Task: estimate the HSE result for Ti6MoFe (Pm-3).
Answer: calculated band gap E_g 0.0 eV

Q: What does HSE give for Cd2SiGeN4 (I-4) (1 + 1 superlattice)?
A: The calculated band gap E_g is 2.6 eV.